Calculated properties

Bi6CdTe4 in P3m1, no. 156
functional: HSE06, intrinsic part, bands filled at 300 K
spin Hall conductivity in HSE06: 308 ħ/e S/cm
spin Hall conductivity in HSE06 with the spin along its own flow: 115 ħ/e S/cm

CaVO2 in R-3m, (10-14) surface
functional: r2SCAN+U
ionization potential: 1.93 eV

C40 niobium disilicide in P6222, no. 180, gap: HSE06
functional: r2SCAN, with independent particles
thickness for an optical density of 3 at 193 nm: 29 nm
film's refractive index n at 193 nm: 2.15
film's extinction coefficient k at 193 nm: 3.52

Li3Ru4O8 in R3m, no. 160
functional: r2SCAN meta-GGA
net magnetic moment: 0.33 μB per atom

K2IrVO6 in Fm-3m
functional: r2SCAN meta-GGA
formation energy: -1.75 eV per atom

CaNd3Sc4Te8 in R-3m
functional: r2SCAN meta-GGA
redness a* less yellowness b*: 41

LaAlF6 in R-3m
functional: r2SCAN meta-GGA
bulk modulus: 121 GPa

Cd2GeTe2Se in R3m, no. 160
functional: DD-RSH-CAM with spin-orbit coupling
calculated excess of the least direct gap over the band gap by DD-RSH-CAM: 0.38 eV

Cu2Au in Cmmm, (010) surface
functional: r2SCAN meta-GGA
work function: 4.81 eV

BiIrTe6 in R-3
functional: HSE06 hybrid DFT
calculated band gap: 0.00 eV

BiSbAs2 in R3m
functional: r2SCAN+rVV10
calculated band gap: 0.00 eV

Tl4Ge8S3 in R-3m, no. 166
functional: HSE06 hybrid DFT
calculated band gap: 0.69 eV